Simulation summary

| formula | case | functional | remark | favored charge state with the Fermi energy at the 4H-SiC VBM [e] | thermodynamically stable charge state with the Fermi level at the 4H-SiC CBM [e] |
|---|---|---|---|---|---|
| antimony in place of silicon close to where SiO₂ meets the polar surfaces of the 4H polytype of SiC | 1.3 Å into the 4H-SiC from interface 2, the C face, (000-1), of 4H-SiC against SiO2, at a site bonded to 4 C | TASK | one site in one model; shallow levels aren't counted; includes a wider rearrangement of the stack | 1 | -1 |